perovskite CaTiO3 with 4 Sr for Ca and 4 Hf for Ti in 8 formula units, one quasi-random cell, stress-free | r2SCAN+rVV10 (remark: not checked against measurements; the perovskite cell's tilts and polarity may come from its cation order) | energy of formation from the perovskites, 0.5 CaTiO3 + 0.5 SrHfO3: 120.9 meV per formula unit